First-principles data

CH₃CH(CH₃)OH on the Ru(0001) surface at a hexafluoroacetylacetonate precoverage of 1.3 nm⁻², 1.59 nm² cell, hfac: hexafluoroacetylacetonate by rev-vdW-DF2 (remark: this method missed its lab check on clean surfaces; the clean surface's cell may differ in width) => change in adsorption energy relative to the clean surface (positive = weaker binding) -0.49 eV